Computed values

crystal, space group, functional, average DOS within approximately ±0.4 eV of the Fermi level [states/eV per atom]
V6Hf2SiGe3, "C2, No. 5", LDA (VWN), 0.929